DFT results

Hf<sub>2</sub>CSb (No. 194), (11-20) face, 5.1 Å thick film | PET-OMat-S (machine-learned potential) | surface energy per unit area 1.78 J/m^2
CsVP<sub>2</sub>S<sub>7</sub> (No. 5), antimony replacing phosphorus, substitution level 1/6 | r2SCAN | net spin magnetisation per cell 4 μB | largest atomic spin magnetic moment 1.800 μB
A15 V<sub>3</sub>Ir, lithium replacing iridium, substitution level 1/8 | r2SCAN | substitution energy E<sub>sub</sub> 4.14 eV
TiNiP (No. 62), (001) face, 6.9 Å thick film | WC | WF 3.34 eV